Calculated properties

1. wurtzite beryllium monoxide: r2SCAN meta-GGA (remark: doubtful: it includes the strain energy of another functional's geometry) energy relative to the P42/mnm structure -16.59 meV/atom
2. magnesium monoxide in No. 194: GGA-PBEsol energy relative to the P42/mnm structure 416.5 meV/atom
3. elemental tantalum in No. 225: PET-OMat-S (machine-learned potential) energy relative to the P42/mnm structure 240.0 meV/atom
4. rock-salt zinc monoxide: r²SCAN+rVV10 energy relative to the P42/mnm structure 39.78 meV/atom